r2SCAN+rVV10 run on one N2 molecule on free-standing graphene with a divacancy (remark: bonds of the sheet break open; the gas bonds to the opening on its way, and may stay there; the molecule splits and forms again on the way; the molecule can also react with the sheet) finished: change in zero-point energy on going from the free gas to the transition state for passing through = 0.031 eV